Computed values

Calculations on titanium molybdenum nitride (TiMoN) (#74) with HSE yield a volume of 11.8 A^3/atom.
With r2SCAN+D4, we obtain for BiSbTe2S (#10) (remark: doubtful: it includes the strain energy of another functional's geometry) a ΔH_mix relative to Bi2Te2S (R-3m) and Sb2Te2S (R-3m) of 2.334 meV per atom.
Calculations on intermetallic Ta4Pt (#69) with LDA yield a D(E) averaged from about 0.2 eV below to about 0.2 eV above EF of 1.067 states/eV per atom.
With r²SCAN, we obtain for yttrium scandium gallium nitride (YScGa2N4) (#99) an E_f of -1.03 eV per atom.